DFT results

| formula | case | functional | remark | result |
|---|---|---|---|---|
| In$_2$O$_3$ in the amorphous phase | O atom (neighbours In at 2.10 Å (which has 6 O), In at 2.24 Å (6 O), In at 2.31 Å (6 O), In at 2.31 Å (6 O)), no defects, quench #5, broadening = 1 eV, energy calibrated to expt. ZnO peak | r2SCAN with half a core hole | not checked against measurements; a learned potential made the glass | absolute height of the 1st of 2 peaks in the oxygen K-edge absorption spectrum 1.25 Mb; O K-edge absorption cross section at the 2nd of 2 peaks 0.89 Mb |
| amorphous ternary oxide containing gallium and zinc in a mole ratio of 1 to 2 | O atom (neighbours Ga at 1.84 Å (which has 4 O), Ga at 1.89 Å (4 O), Ga at 1.90 Å (4 O)), no defects, quench #2, broadening = 1 eV, energy calibrated to expt. ZnO peak | r2SCAN with a full core hole | not checked against measurements; a learned potential made the glass | absolute height of the 1st of 2 peaks in the oxygen K-edge absorption spectrum 1.21 Mb; O K-edge absorption cross section at the 2nd of 2 peaks 1.30 Mb |
| amorphous ternary oxide containing indium and gallium in a mole ratio of 1 to 2 | O atom (neighbours Ga at 1.85 Å (which has 4 O), Ga at 1.98 Å (5 O), In at 2.13 Å (5 O); 3.13 Å from the defect) at an O vacancy (charge 0; the missing O was bonded to 4 In; nearest metals In at 1.9 Å, In at 2.1 Å, In at 2.2 Å, Ga at 3.3 Å and In at 3.6 Å), spectral broadening 1 eV, measured ZnO peak used as the energy calibration standard | r2SCAN with half a core hole | not checked against measurements; a learned potential made the glass | absolute height of the 1st of 3 peaks in the oxygen K-edge absorption spectrum 0.91 Mb; O K-edge absorption cross section at the 2nd of 3 peaks 1.16 Mb; O K-edge XAS peak height (absolute cross section, 3rd of 3 peaks) 0.61 Mb |
| amorphous ternary oxide containing gallium and zinc in a mole ratio of 1 to 5 | mean spectrum of 8 random O atoms, no defects, quench #1, broadening = 1 eV, energy calibrated to expt. ZnO peak | LAK with a full core hole on r2SCAN geometries | not checked against measurements; a learned potential made the glass | O K-edge peak absorption cross section (single peak) 1.04 Mb |
| amorphous indium gallium zinc oxide with an atomic ratio of In:Ga:Zn = 3:2:1 | O atom (neighbours Ga at 1.84 Å (which has 4 O), Ga at 2.08 Å (6 O), In at 2.13 Å (4 O), In at 2.39 Å (6 O)), no defects, quench #5, broadening = 1 eV, energy calibrated to expt. ZnO peak | r2SCAN with a full core hole | not checked against measurements; a learned potential made the glass | absolute height of the 1st of 3 peaks in the oxygen K-edge absorption spectrum 0.87 Mb; O K-edge absorption cross section at the 2nd of 3 peaks 1.13 Mb; O K-edge XAS peak height (absolute cross section, 3rd of 3 peaks) 0.96 Mb |
| amorphous indium gallium zinc oxide with an atomic ratio of In:Ga:Zn = 1:1:2 | mean spectrum of 8 random O atoms, no defects, quench #6, broadening = 1 eV, energy calibrated to expt. ZnO peak | r2SCAN with a full core hole | not checked against measurements; a learned potential made the glass | O K-edge peak absorption cross section (single peak) 0.98 Mb |
| amorphous Ga-Zn oxide (Ga:Zn = 2:1) | O atom (neighbours Zn at 1.81 Å (which has 4 O), Zn at 1.84 Å (4 O), Zn at 1.91 Å (5 O)), defect-free, quenched sample 2, 1 eV broadening, energy scale calibrated to ZnO's measured peak | LAK with a full core hole on r2SCAN geometries | not checked against measurements; a learned potential made the glass | absolute height of the 1st of 4 peaks in the oxygen K-edge absorption spectrum 0.73 Mb; O K-edge absorption cross section at the 2nd of 4 peaks 0.69 Mb; O K-edge XAS peak height (absolute cross section, 3rd of 4 peaks) 0.65 Mb; σ$_{peak}$ (O K-edge, peak 4 of 4) 0.59 Mb |
| amorphous In-Zn oxide (In:Zn = 2:1) | O atom (neighbours In at 2.10 Å (which has 5 O), In at 2.15 Å (3 O), In at 2.20 Å (6 O); 3.15 Å from the defect) at an O vacancy (charge 0; the missing O was bonded to 3 In; nearest metals In at 1.6 Å, In at 2.0 Å, In at 2.4 Å, Zn at 3.1 Å and In at 3.5 Å), 1 eV broadening, energy scale calibrated to ZnO's measured peak | r2SCAN with a full core hole | not checked against measurements; a learned potential made the glass | absolute height of the 1st of 3 peaks in the oxygen K-edge absorption spectrum 1.01 Mb; O K-edge absorption cross section at the 2nd of 3 peaks 0.64 Mb; O K-edge XAS peak height (absolute cross section, 3rd of 3 peaks) 0.38 Mb |
| amorphous ternary oxide containing indium and zinc in a mole ratio of 1 to 5 | O atom (neighbours Zn at 1.93 Å (which has 4 O), Zn at 1.97 Å (4 O), Zn at 1.98 Å (4 O), Zn at 2.04 Å (4 O)), no defects, quench #3, broadening = 1 eV, energy calibrated to expt. ZnO peak | r2SCAN with a full core hole | not checked against measurements; a learned potential made the glass | absolute height of the 1st of 3 peaks in the oxygen K-edge absorption spectrum 0.92 Mb; O K-edge absorption cross section at the 2nd of 3 peaks 0.96 Mb; O K-edge XAS peak height (absolute cross section, 3rd of 3 peaks) 0.97 Mb |
| amorphous In-Zn oxide (In:Zn = 1:2) | O atom (neighbours Zn at 1.90 Å (which has 5 O), Zn at 1.99 Å (5 O), In at 2.12 Å (6 O), In at 2.27 Å (5 O)), defect-free, quenched sample 7, 1 eV broadening, energy scale calibrated to ZnO's measured peak | LAK with a full core hole on r2SCAN geometries | not checked against measurements; a learned potential made the glass | absolute height of the 1st of 4 peaks in the oxygen K-edge absorption spectrum 0.91 Mb; O K-edge absorption cross section at the 2nd of 4 peaks 0.88 Mb; O K-edge XAS peak height (absolute cross section, 3rd of 4 peaks) 0.49 Mb; σ$_{peak}$ (O K-edge, peak 4 of 4) 0.46 Mb |
| amorphous indium gallium zinc oxide with an atomic ratio of In:Ga:Zn = 1:4:1 | O atom (of a hydroxyl; neighbours Ga at 1.93 Å (which has 4 O), In at 2.21 Å (5 O); H at 0.974 Å; 0.97 Å from the defect) at interstitial H (charge +1; as a hydroxyl; nearest metals Ga at 2.4 Å, Ga at 2.6 Å, In at 2.6 Å, Zn at 2.8 Å and In at 3.3 Å), spectral broadening 1 eV, measured ZnO peak used as the energy calibration standard | r2SCAN with half a core hole | not checked against measurements; a learned potential made the glass; includes a lasting rearrangement of the glass | absolute height of the 1st of 3 peaks in the oxygen K-edge absorption spectrum 0.87 Mb; O K-edge absorption cross section at the 2nd of 3 peaks 1.28 Mb; O K-edge XAS peak height (absolute cross section, 3rd of 3 peaks) 0.57 Mb |
| low-density a-InGaZnO$_4$ model with ρ = 5.53 g·cm⁻³ | O atom (neighbours Ga at 1.83 Å (which has 4 O), Ga at 1.89 Å (4 O), In at 2.20 Å (6 O)), no defects, quench #5, broadening = 1 eV, energy calibrated to expt. ZnO peak | r2SCAN with half a core hole | not checked against measurements; a learned potential made the glass | absolute height of the 1st of 3 peaks in the oxygen K-edge absorption spectrum 1.17 Mb; O K-edge absorption cross section at the 2nd of 3 peaks 0.79 Mb; O K-edge XAS peak height (absolute cross section, 3rd of 3 peaks) 0.39 Mb |
| amorphous indium gallium zinc oxide with an atomic ratio of In:Ga:Zn = 10:1:1 | O atom (neighbours Zn at 1.91 Å (which has 4 O), In at 2.13 Å (6 O), In at 2.21 Å (5 O), In at 2.50 Å (6 O)), no defects, quench #7, broadening = 1 eV, energy calibrated to expt. ZnO peak | LAK with a full core hole on r2SCAN geometries | not checked against measurements; a learned potential made the glass | absolute height of the 1st of 2 peaks in the oxygen K-edge absorption spectrum 0.84 Mb; O K-edge absorption cross section at the 2nd of 2 peaks 0.73 Mb |
| amorphous indium gallium zinc oxide with an atomic ratio of In:Ga:Zn = 2:3:1 | O atom (neighbours Ga at 1.85 Å (which has 4 O), Zn at 2.04 Å (5 O), In at 2.10 Å (5 O)), defect-free, quenched sample 2, rearranged to a lower-energy structure, broadened by 1 eV, energy axis aligned to the experimental ZnO peak | r2SCAN with half a core hole | not checked against measurements; a learned potential made the glass | absolute height of the 1st of 3 peaks in the oxygen K-edge absorption spectrum 1.01 Mb; O K-edge absorption cross section at the 2nd of 3 peaks 0.93 Mb; O K-edge XAS peak height (absolute cross section, 3rd of 3 peaks) 0.49 Mb |
| amorphous ternary oxide containing gallium and zinc in a mole ratio of 5 to 1 | O atom (neighbours Ga at 1.83 Å (which has 4 O), Ga at 1.96 Å (5 O), Ga at 1.97 Å (5 O)), no defects, quench #7, broadening = 1 eV, energy calibrated to expt. ZnO peak | r2SCAN with half a core hole | not checked against measurements; a learned potential made the glass | absolute height of the 1st of 3 peaks in the oxygen K-edge absorption spectrum 1.07 Mb; O K-edge absorption cross section at the 2nd of 3 peaks 1.02 Mb; O K-edge XAS peak height (absolute cross section, 3rd of 3 peaks) 0.56 Mb |
| amorphous ternary oxide containing indium and zinc in a mole ratio of 5 to 1 | O atom (neighbours Zn at 2.00 Å (which has 5 O), In at 2.09 Å (6 O), In at 2.12 Å (6 O); 2.66 Å from the defect) at an O vacancy (charge +2; the missing O was bonded to 4 In; nearest metals In at 2.0 Å, In at 2.5 Å, In at 2.9 Å, In at 3.0 Å and Zn at 3.2 Å), spectral broadening 1 eV, measured ZnO peak used as the energy calibration standard | r2SCAN with half a core hole | not checked against measurements; a learned potential made the glass; includes a lasting rearrangement of the glass | absolute height of the 1st of 2 peaks in the oxygen K-edge absorption spectrum 0.93 Mb; O K-edge absorption cross section at the 2nd of 2 peaks 0.85 Mb |
| amorphous In-Ga oxide (In:Ga = 3:1) | O atom (of a hydroxyl; neighbours Ga at 2.08 Å (which has 6 O), In at 2.14 Å (5 O), Ga at 2.16 Å (5 O); H at 0.992 Å; 0.99 Å from the defect) at interstitial H (charge +1; as a hydroxyl; nearest metals In at 2.6 Å, Ga at 2.6 Å, Ga at 2.7 Å, In at 2.9 Å and In at 2.9 Å), 1 eV broadening, energy scale calibrated to ZnO's measured peak | r2SCAN with a full core hole | not checked against measurements; a learned potential made the glass | absolute height of the 1st of 2 peaks in the oxygen K-edge absorption spectrum 1.70 Mb; O K-edge absorption cross section at the 2nd of 2 peaks 0.90 Mb |